Computed values

Ru-on-Ru(10-11) thermal ALD (precursor: Ru(acac)2(CO)2, first co-reactant: O3, second co-reactant: H2), doses: 10 Pa for 2 s then 100 Pa for 10 s then 100 Pa for 10 s, with 5 s purges, acac: acetylacetonate; a mean-field microkinetic model on rev-vdW-DF2 (worse than guessing on published processes) (remark: this model missed its lab check; the precursor already loosens a ligand as it lands; the model has no sink for the precursor's carbon, so any that stays limits growth; no sign that the precursor is stable; saturation is unsure, as dense layers rebuild the surface; the precursor may go on decomposing, so the real window may end far lower; the film may be impure); maximum ALD window temperature in a 50–400 °C scan 400 °C